Computed values

crystal & space group & functional & result \\
\hline
tetragonal Ca2Ce4HfN8 & I4/mmm & r²SCAN & formation enthalpy -1.49 eV atom⁻¹ \\
trigonal SnS2 (0001) & P-3c1 & r²SCAN+rVV10 & surface formation energy 0.11 J/m2 \\
orthorhombic La3Nb3O11 & Pnnn & r²SCAN & volumetric mass density 6.48 g/cm3; energy above the lowest-energy combination of other phases 83 meV atom⁻¹; cohesive energy Ec 6.96 eV atom⁻¹ \\
hexagonal Zr6ZnSb2 & P-62m & r²SCAN & shear modulus G 65.2 GPa; Young's modulus E 165 GPa \\